Relaxed structures from a DFT study of an As vacancy near the interface of pseudomorphic Al0.25Ga0.75As on GaAs(001)

They can include metastable forms and reference structures, such as a clean host or a free molecule. Learned potentials proposed many of the starting structures, and made any amorphous part.

A periodic cell (Al12As95Ga84, charge +2, net moment 1 μB), relaxed in r2SCAN:
191
Lattice="11.3359 0 0 0 11.3359 0 0 0 34.0223" pbc="T T T"
As 1.415 1.416 0.693
As 7.083 1.416 0.689
As 4.253 4.254 0.692
As 9.92 4.253 0.691
As 1.415 7.084 0.689
As 7.083 7.084 0.693
As 4.253 9.921 0.691
As 9.92 9.921 0.693
Ga 2.834 0 2.097
Ga 8.498 0 2.097
Ga -0.001 2.835 2.097
Ga 5.671 2.835 2.096
Ga 2.834 5.672 2.096
Ga 8.502 5.668 2.099
Ga 5.667 8.503 2.099
Ga 11.335 8.499 2.097
As 4.255 1.417 3.52
As 9.915 1.417 3.52
As 1.416 4.256 3.52
As 7.085 4.253 3.525
As 4.252 7.085 3.525
As 9.918 7.085 3.525
As 1.416 9.916 3.52
As 7.084 9.919 3.525
Ga 2.842 2.843 4.913
Ga 8.504 2.837 4.924
Ga 5.672 5.673 4.927
Ga 11.333 5.666 4.925
Ga 2.836 8.505 4.925
Ga 8.497 8.498 4.926
Ga 5.665 11.334 4.925
Ga 11.327 11.328 4.914
As 1.417 1.418 6.325
As 7.085 1.417 6.353
As 4.252 4.253 6.353
As 9.917 4.252 6.358
As 1.417 7.085 6.353
As 7.085 7.085 6.359
As 4.252 9.918 6.358
As 9.917 9.918 6.354
Ga 2.821 0.013 7.727
Ga 0.012 2.822 7.727
Ga 5.684 2.852 7.752
Ga 2.851 5.684 7.752
Ga 8.501 5.669 7.764
Ga 5.668 8.502 7.764
Ga 11.319 8.486 7.753
Ga 8.486 11.32 7.753
As 4.263 1.385 9.178
As 9.906 1.451 9.179
As 1.384 4.264 9.178
As 7.09 4.253 9.197
As 4.253 7.09 9.197
As 9.917 7.081 9.197
As 1.45 9.906 9.179
As 7.08 9.918 9.197
Ga 3.058 3.059 10.404
Ga 11.113 11.114 10.404
Ga 8.483 2.837 10.626
Ga 5.686 5.687 10.599
Ga 11.333 5.686 10.626
Ga 2.836 8.484 10.626
Ga 8.484 8.485 10.6
Ga 5.686 11.334 10.626
As 7.084 1.417 12.038
As 9.932 4.237 12.023
As 1.416 7.085 12.038
As 7.085 7.085 12.045
As 4.236 9.933 12.023
As 4.275 4.276 12.076
As 9.894 9.895 12.075
Ga 8.479 0.009 13.469
Ga 5.69 2.826 13.47
Ga 2.825 5.691 13.47
Ga 8.505 5.665 13.475
Ga 0.008 8.48 13.47
Ga 5.664 8.506 13.475
Ga 11.265 2.905 13.566
Ga 2.903 11.267 13.565
As 4.25 1.445 14.887
As 9.917 1.391 14.887
As 1.444 4.252 14.887
As 7.087 4.253 14.88
As 4.252 7.088 14.88
As 9.916 7.084 14.88
As 1.39 9.918 14.886
As 7.083 9.917 14.88
Ga 11.334 -0.001 16.335
Ga 2.834 2.835 16.34
Ga 8.497 2.847 16.317
Ga 5.669 5.67 16.31
Ga 11.323 5.673 16.313
Ga 2.846 8.498 16.317
Ga 8.499 8.5 16.314
Ga 5.672 11.324 16.312
As 1.415 1.416 17.727
As 7.083 1.416 17.713
As 4.257 4.259 17.721
As 9.921 4.252 17.717
As 1.415 7.084 17.713
As 7.083 7.084 17.715
As 4.251 9.922 17.717
As 9.915 9.916 17.721
Ga 2.835 -0.001 19.15
Ga 5.67 2.837 19.146
Ga 11.334 2.836 19.15
Ga 2.836 5.671 19.146
Ga 8.5 5.67 19.144
Ga 5.669 8.501 19.144
Ga 11.333 8.5 19.146
Ga 8.499 11.334 19.146
As 4.25 1.42 20.55
As 9.913 1.421 20.551
As 7.089 4.249 20.551
As 1.419 4.251 20.55
As 4.248 7.09 20.551
As 9.915 7.087 20.551
As 1.419 9.914 20.55
As 7.086 9.916 20.551
Al 5.668 0 21.968
Al 11.335 0 21.965
Ga 2.835 2.836 21.983
Ga 8.501 2.835 21.986
Al -0.001 5.669 21.968
Al 5.668 5.669 21.966
Ga 2.834 8.502 21.986
Ga 8.501 8.502 21.984
As 1.411 1.413 23.38
As 7.079 1.413 23.383
As 4.255 4.257 23.381
As 9.924 4.256 23.383
As 1.411 7.08 23.383
As 7.079 7.08 23.382
As 4.255 9.925 23.383
As 9.923 9.924 23.381
Ga 2.833 0.001 24.805
Ga 8.502 0.001 24.805
Ga 0 2.834 24.805
Ga 5.667 2.835 24.805
Ga 2.834 5.668 24.805
Ga 8.501 5.669 24.805
Ga -0.001 8.503 24.805
Ga 5.667 8.502 24.805
As 4.248 1.419 26.217
As 9.917 1.419 26.217
As 1.418 4.25 26.217
As 7.086 4.25 26.217
As 4.249 7.087 26.217
As 9.917 7.087 26.217
As 1.418 9.918 26.217
As 7.086 9.918 26.217
Al 0 0.001 27.627
Al 5.667 0.001 27.627
Ga 2.833 2.835 27.64
Ga 8.502 2.835 27.64
Al 0 5.668 27.627
Al 5.668 5.669 27.627
Ga 2.833 8.503 27.64
Ga 8.502 8.502 27.64
As 1.412 1.413 29.047
As 7.08 1.413 29.048
As 4.255 4.256 29.048
As 9.923 4.255 29.048
As 1.412 7.081 29.048
As 7.08 7.081 29.047
As 4.255 9.924 29.048
As 9.922 9.924 29.047
Ga 2.833 0.001 30.462
Ga 8.502 0 30.462
Ga 0 2.834 30.462
Ga 5.668 2.835 30.462
Ga 2.834 5.668 30.462
Ga 8.501 5.669 30.462
Ga -0.001 8.502 30.462
Ga 5.668 8.502 30.462
As 4.249 1.418 31.883
As 9.918 1.418 31.883
As 1.417 4.25 31.883
As 7.085 4.251 31.883
As 4.25 7.086 31.883
As 9.918 7.086 31.883
As 1.417 9.919 31.883
As 7.085 9.918 31.883
Al -0.001 0 33.29
Al 5.667 0.001 33.288
Ga 2.834 2.835 33.294
Ga 8.502 2.834 33.292
Al -0.001 5.668 33.288
Al 5.668 5.669 33.289
Ga 2.833 8.503 33.292
Ga 8.501 8.502 33.293

A periodic cell (Al12As95Ga84, charge +3), relaxed in r2SCAN:
191
Lattice="11.3359 0 0 0 11.3359 0 0 0 34.0223" pbc="T T T"
As 1.415 1.416 0.68
As 7.083 1.417 0.679
As 4.253 4.254 0.682
As 9.92 4.253 0.681
As 1.416 7.084 0.679
As 7.083 7.084 0.682
As 4.253 9.921 0.681
As 9.919 9.92 0.682
Ga 2.834 0.001 2.079
Ga 8.498 -0.001 2.079
Ga 0 2.835 2.079
Ga 5.672 2.836 2.08
Ga 2.835 5.673 2.08
Ga 8.502 5.669 2.081
Ga 5.668 8.503 2.081
Ga 11.334 8.499 2.08
As 4.255 1.417 3.504
As 9.916 1.417 3.504
As 1.416 4.256 3.504
As 7.085 4.254 3.511
As 4.253 7.086 3.511
As 9.917 7.085 3.51
As 1.416 9.917 3.504
As 7.084 9.918 3.51
Ga 2.845 2.846 4.889
Ga 8.507 2.839 4.899
Ga 5.674 5.675 4.907
Ga 11.332 5.664 4.9
Ga 2.838 8.508 4.899
Ga 8.496 8.497 4.905
Ga 5.663 11.333 4.9
Ga 11.325 11.326 4.89
As 1.417 1.418 6.303
As 7.085 1.418 6.326
As 4.254 4.255 6.337
As 9.916 4.254 6.341
As 1.417 7.086 6.326
As 7.085 7.086 6.347
As 4.253 9.917 6.342
As 9.915 9.917 6.337
Ga 2.82 0.015 7.694
Ga 0.014 2.821 7.694
Ga 5.693 2.853 7.721
Ga 2.852 5.694 7.721
Ga 8.501 5.669 7.744
Ga 5.668 8.502 7.744
Ga 11.317 8.477 7.721
Ga 8.476 11.318 7.721
As 4.272 1.38 9.154
As 9.898 1.455 9.154
As 1.379 4.272 9.155
As 7.089 4.254 9.183
As 4.253 7.09 9.183
As 9.917 7.081 9.183
As 1.454 9.899 9.154
As 7.08 9.918 9.183
Ga 3.125 3.125 10.312
Ga 11.043 11.044 10.31
Ga 5.7 0.009 10.609
Ga 8.469 2.827 10.608
Ga 0.008 5.701 10.609
Ga 5.687 5.688 10.585
Ga 2.826 8.47 10.608
Ga 8.482 8.483 10.585
As 7.085 1.417 12.035
As 9.898 4.272 11.999
As 1.417 7.086 12.035
As 7.084 7.085 12.033
As 4.271 9.899 11.999
As 4.274 4.275 12.071
As 9.895 9.895 12.072
Ga 8.466 0.004 13.461
Ga 5.702 2.831 13.461
Ga 2.83 5.703 13.461
Ga 8.482 5.687 13.481
Ga 0.003 8.467 13.461
Ga 5.686 8.483 13.481
Ga 11.049 3.12 13.76
Ga 3.119 11.05 13.761
As 9.896 1.375 14.912
As 4.272 1.461 14.911
As 1.46 4.272 14.911
As 7.082 4.255 14.888
As 4.254 7.083 14.888
As 9.913 7.088 14.888
As 1.374 9.896 14.912
As 7.087 9.914 14.888
Ga 8.478 2.85 16.349
Ga 5.669 5.67 16.326
Ga 11.319 5.691 16.345
Ga 2.849 8.479 16.349
Ga 8.5 8.501 16.33
Ga 5.691 11.32 16.345
Ga 0.011 0.011 16.375
Ga 2.823 2.824 16.378
As 7.083 1.416 17.741
As 4.256 4.257 17.731
As 9.918 4.254 17.731
As 1.415 7.083 17.741
As 7.083 7.084 17.725
As 4.253 9.919 17.731
As 9.915 9.916 17.731
As 1.415 1.416 17.762
Ga 5.664 2.838 19.171
Ga 11.326 2.843 19.178
Ga 2.837 5.665 19.171
Ga 8.496 5.673 19.164
Ga 5.672 8.497 19.163
Ga 11.331 8.505 19.171
Ga 2.842 11.327 19.178
Ga 8.504 11.332 19.171
As 4.25 1.419 20.567
As 9.912 1.422 20.567
As 7.088 4.249 20.563
As 1.419 4.25 20.567
As 4.248 7.089 20.563
As 9.913 7.088 20.563
As 1.421 9.912 20.567
As 7.087 9.914 20.563
Al -0.001 0 21.982
Al 5.67 -0.001 21.985
Ga 2.834 2.835 22.004
Ga 8.498 2.836 22.006
Al 5.668 5.669 21.982
Al 11.334 5.671 21.984
Ga 2.835 8.499 22.006
Ga 8.501 8.502 22.003
As 1.411 1.412 23.391
As 7.079 1.412 23.394
As 4.256 4.257 23.391
As 9.923 4.257 23.392
As 1.411 7.08 23.394
As 7.079 7.08 23.391
As 4.256 9.924 23.392
As 9.924 9.925 23.391
Ga 2.834 0 24.816
Ga 8.502 0 24.817
Ga -0.001 2.835 24.816
Ga 5.667 2.835 24.817
Ga 2.833 5.668 24.817
Ga 8.501 5.669 24.817
Ga -0.001 8.503 24.817
Ga 5.668 8.502 24.817
As 4.248 1.419 26.222
As 9.917 1.419 26.222
As 1.418 4.249 26.222
As 7.086 4.25 26.222
As 4.249 7.087 26.222
As 9.916 7.088 26.222
As 1.418 9.918 26.222
As 7.087 9.917 26.222
Al 0 0.001 27.631
Al 5.667 0 27.631
Ga 2.833 2.834 27.645
Ga 8.502 2.835 27.644
Al -0.001 5.668 27.631
Al 5.668 5.669 27.631
Ga 2.834 8.502 27.644
Ga 8.502 8.502 27.644
As 1.413 1.413 29.047
As 7.08 1.413 29.047
As 4.255 4.256 29.047
As 9.923 4.255 29.048
As 1.412 7.081 29.047
As 7.08 7.082 29.048
As 4.255 9.924 29.048
As 9.923 9.924 29.047
Ga 2.833 0.001 30.459
Ga 8.502 0.001 30.459
Ga 0 2.834 30.459
Ga 5.668 2.835 30.459
Ga 2.834 5.669 30.459
Ga 8.502 5.669 30.459
Ga -0.001 8.502 30.459
Ga 5.668 8.503 30.459
As 4.25 1.418 31.877
As 9.918 1.418 31.877
As 1.417 4.251 31.877
As 7.085 4.251 31.877
As 4.25 7.086 31.877
As 9.918 7.086 31.877
As 1.417 9.92 31.877
As 7.085 9.919 31.877
Al 5.667 0.001 33.279
Al 11.334 -0.001 33.279
Ga 2.835 2.836 33.282
Ga 8.502 2.835 33.281
Al 0 5.668 33.279
Al 5.668 5.669 33.279
Ga 2.834 8.504 33.281
Ga 8.501 8.502 33.282

A periodic cell (Al12As95Ga84, net moment 1 μB), relaxed in r2SCAN:
191
Lattice="11.3359 0 0 0 11.3359 0 0 0 34.0223" pbc="T T T"
As 1.418 1.42 0.704
As 7.085 1.418 0.702
As 4.256 4.257 0.704
As 9.925 4.256 0.705
As 1.416 7.086 0.702
As 7.084 7.085 0.705
As 4.255 9.926 0.705
As 9.923 9.924 0.702
Ga 2.837 0.006 2.126
Ga 8.504 0.003 2.122
Ga 0.005 2.838 2.126
Ga 5.673 2.838 2.123
Ga 2.837 5.674 2.123
Ga 8.504 5.67 2.124
Ga 0.001 8.505 2.122
Ga 5.668 8.505 2.124
As 4.258 1.422 3.544
As 9.922 1.419 3.54
As 1.421 4.26 3.544
As 7.087 4.254 3.544
As 4.253 7.088 3.544
As 9.921 7.088 3.542
As 1.417 9.923 3.54
As 7.086 9.923 3.542
Ga 0.001 0.002 4.957
Ga 5.673 0.003 4.962
Ga 2.847 2.848 4.96
Ga 8.507 2.836 4.959
Ga 0.001 5.674 4.962
Ga 5.669 5.671 4.962
Ga 2.834 8.509 4.959
Ga 8.498 8.5 4.957
As 1.423 1.424 6.363
As 7.085 1.427 6.382
As 4.26 4.261 6.389
As 9.921 4.254 6.378
As 1.425 7.087 6.382
As 7.085 7.086 6.381
As 4.253 9.923 6.378
As 9.916 9.918 6.377
Ga 2.863 0.043 7.782
Ga 5.666 2.841 7.819
Ga 0.041 2.864 7.782
Ga 2.839 5.668 7.817
Ga 8.501 5.667 7.798
Ga 5.666 8.503 7.798
Ga 11.32 8.483 7.788
Ga 8.481 11.322 7.788
As 4.231 1.444 9.236
As 9.91 1.461 9.187
As 1.442 4.234 9.235
As 7.1 4.253 9.228
As 4.251 7.101 9.228
As 9.921 7.07 9.227
As 1.459 9.912 9.187
As 7.069 9.922 9.227
Ga 11.11 11.111 10.409
Ga 5.626 0.005 10.634
Ga 0.003 5.627 10.634
Ga 5.666 5.667 10.634
Ga 8.474 8.476 10.622
Ga 8.516 2.851 10.675
Ga 2.849 8.517 10.675
Ga 2.723 2.727 10.764
As 7.069 1.419 12.039
As 4.24 4.241 12.023
As 1.419 7.07 12.039
As 10.073 4.107 12.086
As 7.079 7.08 12.061
As 9.893 9.894 12.081
As 4.107 10.073 12.086
Ga 2.491 0.346 13.372
Ga 0.351 2.488 13.367
Ga 8.566 5.606 13.445
Ga 5.606 8.566 13.445
Ga 8.492 0.038 13.475
Ga 5.651 2.85 13.454
Ga 2.849 5.652 13.455
Ga 0.037 8.492 13.474
As 4.2 1.435 14.833
As 9.968 1.419 14.846
As 1.434 4.2 14.832
As 1.417 9.967 14.848
As 7.096 4.248 14.858
As 4.248 7.097 14.858
As 9.924 7.078 14.857
As 7.078 9.924 14.857
Ga 5.634 0.002 16.249
Ga 0.002 5.633 16.248
Ga 8.523 2.833 16.262
Ga 2.858 2.859 16.299
Ga 5.678 5.678 16.271
Ga 2.833 8.522 16.263
Ga 8.496 8.496 16.277
Ga 11.308 11.31 16.294
As 1.414 1.415 17.684
As 7.076 1.414 17.665
As 9.926 4.246 17.692
As 4.27 4.27 17.707
As 1.414 7.075 17.665
As 7.084 7.085 17.698
As 4.246 9.926 17.693
As 9.904 9.905 17.71
Ga 2.826 0.009 19.109
Ga 8.484 0 19.105
Ga 0.008 2.826 19.109
Ga 5.68 2.835 19.107
Ga 2.835 5.68 19.107
Ga 8.507 5.666 19.11
Ga -0.001 8.484 19.105
Ga 5.665 8.507 19.11
As 4.252 1.422 20.527
As 9.911 1.417 20.524
As 7.092 4.248 20.533
As 1.421 4.253 20.527
As 4.248 7.093 20.533
As 9.919 7.082 20.536
As 1.417 9.911 20.524
As 7.081 9.919 20.536
Al 5.664 0.004 21.945
Al 0.003 5.664 21.945
Al 5.669 5.669 21.94
Al 11.333 11.333 21.935
Ga 2.836 2.837 21.951
Ga 8.506 2.833 21.957
Ga 2.832 8.506 21.957
Ga 8.502 8.503 21.955
As 1.412 1.412 23.361
As 7.081 1.414 23.369
As 4.256 4.257 23.367
As 9.925 4.254 23.37
As 1.413 7.082 23.369
As 7.081 7.082 23.367
As 4.253 9.926 23.37
As 9.923 9.924 23.367
Ga 2.832 0.003 24.787
Ga 8.502 0.001 24.788
Ga 0.003 2.832 24.787
Ga 5.669 2.836 24.788
Ga 2.836 5.67 24.788
Ga 8.503 5.669 24.788
Ga 0 8.503 24.788
Ga 5.668 8.504 24.788
As 4.249 1.421 26.209
As 9.919 1.419 26.21
As 1.42 4.25 26.209
As 7.087 4.252 26.21
As 4.251 7.088 26.21
As 9.918 7.088 26.21
As 1.418 9.92 26.21
As 7.087 9.919 26.21
Al 0.001 0.002 27.623
Al 5.669 0.003 27.621
Ga 2.836 2.837 27.634
Ga 8.504 2.836 27.633
Al 0.002 5.669 27.621
Al 5.669 5.67 27.622
Ga 2.835 8.505 27.633
Ga 8.503 8.504 27.633
As 1.414 1.415 29.047
As 7.082 1.415 29.046
As 4.257 4.258 29.047
As 9.925 4.257 29.046
As 1.414 7.083 29.046
As 7.082 7.083 29.047
As 4.256 9.926 29.046
As 9.924 9.925 29.047
Ga 2.836 0.003 30.467
Ga 8.503 0.003 30.467
Ga 0.002 2.837 30.467
Ga 5.67 2.837 30.467
Ga 2.836 5.671 30.467
Ga 8.504 5.67 30.467
Ga 0.002 8.504 30.467
Ga 5.669 8.505 30.467
As 4.252 1.421 31.889
As 9.921 1.421 31.889
As 1.42 4.253 31.888
As 7.088 4.253 31.889
As 4.252 7.089 31.889
As 9.92 7.088 31.889
As 1.419 9.922 31.889
As 7.087 9.921 31.889
Al 0.003 0.004 33.303
Al 5.67 0.003 33.303
Ga 2.837 2.838 33.309
Ga 8.505 2.837 33.31
Al 0.002 5.671 33.303
Al 5.67 5.671 33.303
Ga 2.836 8.506 33.31
Ga 8.503 8.505 33.31

A periodic cell (Al12As95Ga84, charge +3), relaxed in r2SCAN:
191
Lattice="11.3359 0 0 0 11.3359 0 0 0 34.0223" pbc="T T T"
As 1.411 1.442 0.714
As 7.078 1.435 0.703
As 4.246 4.273 0.708
As 9.915 4.275 0.705
As 1.41 7.104 0.703
As 7.079 7.106 0.71
As 4.249 9.941 0.706
As 9.914 9.942 0.708
Ga 2.834 0.024 2.135
Ga 8.495 0.025 2.135
Ga 5.665 2.857 2.132
Ga 11.332 2.869 2.141
Ga 2.83 5.695 2.134
Ga 8.503 5.694 2.136
Ga 5.666 8.53 2.139
Ga 11.334 8.525 2.132
As 4.252 1.443 3.548
As 9.915 1.445 3.543
As 7.081 4.278 3.542
As 4.244 7.115 3.546
As 1.413 9.945 3.543
As 1.406 4.298 3.557
As 9.918 7.117 3.55
As 7.079 9.952 3.555
Ga 5.665 0.034 4.985
Ga 11.331 0.027 4.964
Ga 2.824 2.864 4.957
Ga 8.504 2.869 4.965
Ga 0 5.726 4.995
Ga 5.669 5.702 4.959
Ga 2.832 8.537 4.972
Ga 8.506 8.539 4.974
As 1.414 1.443 6.37
As 7.106 1.444 6.392
As 4.24 4.286 6.362
As 9.919 4.285 6.381
As 7.081 7.121 6.374
As 1.4 7.175 6.424
As 4.234 9.956 6.395
As 9.924 9.958 6.393
Ga 2.78 0.006 7.815
Ga 8.529 0.029 7.834
Ga 11.31 2.829 7.784
Ga 5.679 2.884 7.766
Ga 2.842 5.728 7.773
Ga 8.506 5.715 7.79
Ga 5.665 8.536 7.793
Ga 0.006 8.626 7.895
As 4.273 1.403 9.182
As 1.375 4.3 9.172
As 7.065 4.303 9.186
As 4.231 7.138 9.209
As 9.927 7.12 9.214
As 7.086 9.943 9.211
As 9.944 1.451 9.264
As 1.358 10.113 9.384
Ga 3.081 3.11 10.363
Ga 5.704 0.031 10.647
Ga 8.48 2.887 10.585
Ga 5.683 5.736 10.608
Ga 11.308 5.689 10.648
Ga 2.779 8.538 10.613
Ga 8.532 8.553 10.624
Ga 0.067 0.374 10.997
As 7.129 1.419 12.034
As 9.943 4.198 12.02
As 1.417 7.083 12.036
As 7.132 7.091 12.031
As 4.274 9.895 12.006
As 9.949 9.974 12.046
As 4.289 4.29 12.061
Ga 0.056 2.453 13.087
Ga 5.704 2.807 13.43
Ga 8.526 5.623 13.45
Ga 11.305 8.482 13.429
Ga 2.777 5.625 13.471
Ga 5.676 8.445 13.467
Ga 8.487 11.286 13.492
Ga 3.035 11.091 13.68
As 1.35 4.049 14.683
As 9.943 1.386 14.813
As 4.269 1.431 14.874
As 7.086 4.231 14.857
As 4.232 7.035 14.855
As 9.921 7.052 14.853
As 1.373 9.864 14.896
As 7.066 9.871 14.877
Ga 8.525 2.808 16.249
Ga 0 5.545 16.18
Ga 2.783 2.824 16.258
Ga 5.661 5.636 16.283
Ga 2.839 8.44 16.305
Ga 8.501 8.459 16.29
Ga 5.674 11.29 16.303
Ga 11.311 11.333 16.292
As 1.394 6.989 17.64
As 1.414 1.387 17.692
As 7.1 1.391 17.672
As 4.234 4.214 17.67
As 9.925 4.214 17.675
As 7.078 7.048 17.692
As 4.241 9.886 17.698
As 9.917 9.885 17.686
Ga 5.662 2.801 19.094
Ga 11.333 2.804 19.112
Ga 2.828 5.63 19.104
Ga 8.504 5.633 19.103
Ga 11.334 8.442 19.083
Ga 5.667 8.47 19.117
Ga 2.826 11.306 19.119
Ga 8.501 11.302 19.112
As 4.248 1.392 20.519
As 9.911 1.393 20.522
As 1.415 4.22 20.524
As 7.081 4.217 20.511
As 4.238 7.056 20.518
As 9.913 7.055 20.517
As 1.41 9.869 20.506
As 7.083 9.891 20.524
Al 5.666 5.642 21.934
Al 11.334 5.644 21.943
Al 5.666 11.314 21.943
Al 11.333 11.301 21.932
Ga 2.833 2.809 21.954
Ga 8.496 2.81 21.953
Ga 2.83 8.475 21.953
Ga 8.503 8.477 21.953
As 1.409 1.388 23.352
As 7.076 1.395 23.361
As 4.251 4.235 23.358
As 9.915 4.235 23.357
As 1.408 7.062 23.361
As 7.076 7.061 23.354
As 4.247 9.902 23.356
As 9.918 9.902 23.359
Ga 5.665 2.82 24.79
Ga 11.333 2.815 24.783
Ga 2.833 5.652 24.789
Ga 8.498 5.653 24.788
Ga 5.666 8.486 24.786
Ga 11.334 8.487 24.791
Ga 2.831 11.319 24.788
Ga 8.5 11.321 24.789
As 4.243 1.409 26.201
As 9.912 1.409 26.201
As 1.413 4.237 26.198
As 7.081 4.24 26.202
As 4.244 7.077 26.201
As 9.911 7.077 26.202
As 1.414 9.907 26.203
As 7.081 9.907 26.2
Ga 2.831 2.829 27.636
Ga 8.5 2.829 27.636
Al 5.666 5.664 27.625
Al 11.334 5.662 27.624
Ga 2.832 8.497 27.637
Ga 8.499 8.497 27.637
Al 5.666 11.331 27.624
Al 11.334 11.331 27.625
As 1.408 1.415 29.042
As 7.077 1.415 29.042
As 4.248 4.255 29.041
As 9.916 4.255 29.042
As 1.408 7.083 29.043
As 7.076 7.083 29.042
As 4.248 9.923 29.043
As 9.916 9.923 29.042
Ga 2.831 0.006 30.474
Ga 8.499 0.005 30.474
Ga 5.665 2.84 30.474
Ga 11.333 2.839 30.474
Ga 2.832 5.673 30.474
Ga 8.499 5.673 30.474
Ga 5.665 8.507 30.474
Ga 11.333 8.508 30.475
As 4.243 1.429 31.887
As 9.913 1.429 31.888
As 1.413 4.26 31.886
As 7.08 4.261 31.888
As 4.245 7.097 31.888
As 9.911 7.098 31.887
As 1.412 9.931 31.89
As 7.081 9.928 31.887
Al 5.665 0.015 33.31
Al 11.334 0.019 33.317
Ga 8.499 2.85 33.319
Ga 2.832 2.85 33.32
Al 5.666 5.685 33.314
Al 11.334 5.683 33.309
Ga 2.832 8.518 33.319
Ga 8.499 8.518 33.321

A periodic cell (Al12As95Ga84, charge +2, net moment 1 μB), relaxed in r2SCAN:
191
Lattice="11.3359 0 0 0 11.3359 0 0 0 34.0223" pbc="T T T"
As 1.411 1.44 0.715
As 7.078 1.434 0.705
As 4.247 4.273 0.709
As 9.916 4.274 0.706
As 1.41 7.102 0.705
As 7.079 7.104 0.711
As 4.25 9.94 0.707
As 9.914 9.941 0.709
Ga 2.834 0.023 2.132
Ga 8.496 0.025 2.131
Ga 5.666 2.856 2.128
Ga 11.332 2.868 2.137
Ga 2.83 5.694 2.131
Ga 8.503 5.694 2.133
Ga 5.667 8.529 2.135
Ga 11.334 8.524 2.129
As 4.252 1.443 3.549
As 9.915 1.444 3.544
As 7.082 4.277 3.543
As 4.244 7.114 3.547
As 1.413 9.944 3.544
As 1.407 4.297 3.558
As 9.917 7.116 3.552
As 7.079 9.951 3.556
Ga 5.665 0.034 4.981
Ga 11.331 0.026 4.96
Ga 2.825 2.863 4.953
Ga 8.504 2.868 4.961
Ga 0 5.725 4.991
Ga 5.67 5.702 4.955
Ga 2.832 8.536 4.968
Ga 8.506 8.538 4.971
As 1.414 1.442 6.371
As 7.105 1.444 6.393
As 4.24 4.286 6.362
As 9.919 4.285 6.383
As 7.082 7.12 6.375
As 1.4 7.174 6.424
As 4.236 9.955 6.395
As 9.924 9.957 6.394
Ga 2.781 0.006 7.811
Ga 8.529 0.029 7.83
Ga 11.31 2.828 7.781
Ga 5.679 2.885 7.762
Ga 2.843 5.728 7.769
Ga 8.506 5.714 7.787
Ga 5.665 8.536 7.79
Ga 0.007 8.625 7.89
As 4.274 1.402 9.182
As 1.376 4.298 9.172
As 7.066 4.303 9.187
As 4.231 7.137 9.21
As 9.927 7.12 9.215
As 7.087 9.943 9.212
As 9.944 1.449 9.264
As 1.361 10.111 9.383
Ga 3.08 3.109 10.363
Ga 5.706 0.031 10.645
Ga 8.482 2.886 10.582
Ga 5.683 5.735 10.605
Ga 11.309 5.689 10.646
Ga 2.78 8.539 10.611
Ga 8.532 8.552 10.623
Ga 0.069 0.368 10.992
As 7.13 1.419 12.036
As 9.943 4.198 12.021
As 1.418 7.083 12.037
As 7.13 7.092 12.032
As 4.272 9.899 12.006
As 9.949 9.972 12.047
As 4.289 4.289 12.062
Ga 0.056 2.456 13.092
Ga 5.704 2.807 13.429
Ga 8.526 5.625 13.45
Ga 11.307 8.482 13.428
Ga 2.778 5.626 13.469
Ga 5.675 8.448 13.469
Ga 8.489 11.286 13.489
Ga 3.03 11.097 13.676
As 1.351 4.052 14.687
As 9.942 1.387 14.817
As 4.268 1.431 14.875
As 7.086 4.232 14.858
As 4.232 7.037 14.857
As 9.922 7.053 14.854
As 1.375 9.866 14.896
As 7.067 9.873 14.879
Ga 0 5.547 16.182
Ga 2.784 2.825 16.259
Ga 8.524 2.81 16.251
Ga 5.661 5.637 16.284
Ga 2.84 8.441 16.307
Ga 8.502 8.46 16.29
Ga 5.675 11.29 16.304
Ga 11.311 11.334 16.293
As 1.394 6.991 17.644
As 1.413 1.389 17.694
As 7.099 1.392 17.675
As 4.234 4.215 17.673
As 9.925 4.216 17.677
As 7.077 7.05 17.695
As 4.241 9.888 17.701
As 9.917 9.886 17.689
Ga 5.662 2.802 19.095
Ga 11.333 2.805 19.113
Ga 2.828 5.632 19.105
Ga 8.503 5.635 19.105
Ga 11.333 8.443 19.084
Ga 5.667 8.471 19.119
Ga 2.825 11.307 19.12
Ga 8.501 11.304 19.113
As 4.247 1.393 20.522
As 9.911 1.394 20.525
As 1.414 4.222 20.527
As 7.081 4.218 20.514
As 4.239 7.057 20.521
As 9.913 7.056 20.521
As 1.409 9.87 20.51
As 7.083 9.892 20.528
Al 5.665 5.643 21.935
Al 11.334 5.645 21.944
Al 5.665 11.315 21.944
Al 11.333 11.302 21.932
Ga 2.833 2.811 21.955
Ga 8.495 2.811 21.954
Ga 2.829 8.476 21.954
Ga 8.502 8.478 21.954
As 1.408 1.388 23.355
As 7.076 1.395 23.364
As 4.251 4.236 23.361
As 9.915 4.236 23.36
As 1.407 7.062 23.364
As 7.076 7.061 23.358
As 4.248 9.903 23.36
As 9.918 9.903 23.362
Ga 5.665 2.82 24.79
Ga 11.333 2.816 24.783
Ga 2.832 5.653 24.788
Ga 8.498 5.654 24.788
Ga 5.665 8.487 24.786
Ga 11.333 8.487 24.79
Ga 2.83 11.32 24.788
Ga 8.499 11.321 24.789
As 4.243 1.409 26.204
As 9.913 1.409 26.204
As 1.412 4.237 26.201
As 7.081 4.24 26.205
As 4.244 7.077 26.204
As 9.911 7.077 26.205
As 1.413 9.908 26.206
As 7.081 9.907 26.203
Ga 2.831 2.829 27.635
Ga 8.5 2.829 27.635
Al 5.666 5.664 27.624
Al 11.334 5.662 27.623
Ga 2.832 8.497 27.636
Ga 8.499 8.497 27.636
Al 5.665 11.331 27.623
Al 11.334 11.331 27.624
As 1.408 1.414 29.045
As 7.076 1.414 29.045
As 4.248 4.255 29.044
As 9.917 4.255 29.045
As 1.408 7.082 29.045
As 7.076 7.082 29.045
As 4.249 9.923 29.045
As 9.917 9.923 29.045
Ga 2.831 0.005 30.472
Ga 8.5 0.005 30.472
Ga 5.665 2.84 30.472
Ga 11.333 2.839 30.472
Ga 2.832 5.673 30.472
Ga 8.499 5.673 30.472
Ga 5.665 8.507 30.472
Ga 11.333 8.508 30.473
As 4.244 1.428 31.889
As 9.914 1.428 31.89
As 1.413 4.259 31.888
As 7.08 4.261 31.89
As 4.245 7.096 31.89
As 9.912 7.096 31.889
As 1.412 9.93 31.892
As 7.081 9.927 31.889
Al 5.665 0.015 33.307
Al 11.334 0.018 33.314
Ga 2.832 2.849 33.317
Ga 8.499 2.849 33.316
Al 5.666 5.684 33.312
Al 11.334 5.683 33.307
Ga 2.832 8.517 33.316
Ga 8.499 8.517 33.317
